crystal & system & method & longest intra-adsorbate C-N bond length [Å] \\
\hline
Al(N(CH3)2)(iPr-amd) adsorbed on Al-terminated NiAl(100) & iPr-amd: N,N'-diisopropylacetamidinate & rev-vdW-DF2 & 1.57 \\